First-principles data

Fe-doped tetragonal (P42/nmc) HfO2 with Fe on 18.8% of cation sites and compensating vacancies on 4.69% of O sites, stress-free, one quasi-random Hf26Fe6O61 cell by r2SCAN+rVV10 (remark: this method missed its lab check; the tetragonal cell is distorted, and is tetragonal only on average) => energy relative to the polar orthorhombic Pca2_1 phase -19.4 meV per formula unit
tetragonal ZrO2:Ce (P42/nmc, Ce at 12.5% of cations), stress-free, one quasi-random Zr28Ce4O64 cell by r2SCAN (remark: the same calculation in r2SCAN+rVV10 missed its lab check) => energy relative to the polar orthorhombic Pca2_1 phase 13.2 meV per formula unit
La,F-codoped t-ZrO2 (P42/nmc) with 12.5% La on the cation sublattice and 6.25% F on the anion sublattice, stress-free, one quasi-random Zr28La4O60F4 cell by r2SCAN (remark: the same calculation in r2SCAN+rVV10 missed its lab check; the tetragonal cell is distorted, and is tetragonal only on average) => energy relative to the polar orthorhombic Pca2_1 phase 12.4 meV per formula unit
tetragonal (P42/nmc) Hf0.5Zr0.5O2 with V on 6.25% of the cation sites and N on 3.12% of the anion sites, stress-free, one quasi-random Hf15Zr15V2O62N2 cell by PBEsol (remark: the same calculation in r2SCAN+rVV10 missed its lab check) => energy relative to the polar orthorhombic Pca2_1 phase 21.7 meV per formula unit
Al-doped m-Hf0.5Zr0.5O2 (space group P21/c), 6.25 cat.% Al, with 1.56% compensating and 3.12% uncompensated vacancies on the O sites, stress-free, one quasi-random Hf15Zr15Al2O61 cell by r2SCAN (remark: not checked against measurements) => energy relative to the polar orthorhombic Pca2_1 phase -23.4 meV per formula unit
t-ZrO2 (space group P42/nmc) with 12.5% Mo on the cation sublattice and 6.25% compensating cation vacancies per cation site, stress-free, one quasi-random Zr26Mo4O64 cell by r2SCAN (remark: the same calculation in r2SCAN+rVV10 missed its lab check; the tetragonal cell is distorted, and is tetragonal only on average) => energy relative to the polar orthorhombic Pca2_1 phase -3.1 meV per formula unit
Yb-doped tetragonal (P42/nmc) ZrO2 with Yb on 18.8% of cation sites and compensating vacancies on 4.69% of O sites, stress-free, one quasi-random Zr26Yb6O61 cell by HSE06 on r2SCAN+rVV10 geometries (remark: the same calculation in r2SCAN+rVV10 missed its lab check; the polar phase is strongly distorted; nearer to cubic than to tetragonal) => energy relative to the polar orthorhombic Pca2_1 phase -58.6 meV per formula unit
orthorhombic HfO2 (Pbcn, nonpolar) doped with 6.25 cation% Y and 3.12 anion% F, stress-free, one quasi-random Hf30Y2O62F2 cell by HSE06 on r2SCAN+rVV10 geometries (remark: not checked against measurements) => energy relative to the polar orthorhombic Pca2_1 phase 11.2 meV per formula unit